Calculated properties

| Compound | Symmetry | Theory | Remark | Mixing energy relative to SrCu2O2 and PbCu2O2 in the I41/amd structure [meV atom⁻¹] |
|---|---|---|---|---|
| SrPbCu4O4 (strontium lead copper oxide) | I-4m2, No. 119 | WC | doubtful: the cell and its end members may not have kept one structure | -11.48 |